LAK on r²SCAN geometries gives an In atom (neighbours O at 2.00, 2.01, 2.20, 2.21 and 2.39 Å; nearest metal Zn at 3.08 Å; 3.88 Å from the defect) at an O vacancy (charge +2; the missing O was bonded to 2 Ga and 1 Zn; nearest metals Ga at 1.9 Å, Ga at 2.0 Å, Zn at 2.7 Å, Zn at 2.8 Å and Zn at 3.2 Å) in a-InGaZnO4 cooled at a rate of 3 × 10¹² K/s (remark: such values missed their lab check, which had only other elements; a learned potential made the glass) a quadrupole coupling C_Q of ¹¹⁵In of -469 MHz and a field-gradient asymmetry η of 0.16.